Simulation summary

Crystal & Symmetry & Theory & Bulk modulus [GPa] \\
\hline
LuGaB4 & Cmmm, orthorhombic & GGA-PBEsol & 174 \\